| formula | space group | theory | remark | conduction-band effective mass [m_0] |
|---|---|---|---|---|
| monoclinic Zn3PCl3 | Pm | DFT-HSE06 | - | 0.29 |
| AgCd2GaSe2S2 | Fmm2 | vdW-DF3-opt2 | - | 0.08 |
| monoclinic Li4TiSnO6 (lithium titanium tin oxide) | C2/m | r2SCAN+D3(BJ)-ATM | doubtful | 1.04 |
| tetragonal ordered HgS0.6Te0.4 | I-4m2 | MVS | - | 0.07 |
| tetragonal Ra4SrO5 (radium strontium oxide) | I4/m | DFT-HSE06 | doubtful | 0.51 |
| monoclinic CuHg2AlTe4 (copper mercury aluminum telluride) | Cm | DFT-HSE06 | - | 0.08 |
| tetragonal Ti3Pt3Ge2C | I-4m2 | DFT-r2SCAN | - | 0.39 |
| orthorhombic Ga3BNAs3 | Pmm2 | HISS | - | 0.13 |
| trigonal CaAg2Se2 (calcium silver selenide) | P-3m1 | vdW-DF-C09 | - | 0.10 |
| tetragonal SrGaBS4 | P4/nbm | DFT-r2SCAN | doubtful | 0.49 |
| Ga4Al2As3P3 | P3m1 | DFT-r2SCAN | doubtful | 0.20 |
| orthorhombic LaBiGa2O6 (lanthanum bismuth gallium oxide) | Imm2 | DFT-PBEsol | - | 0.49 |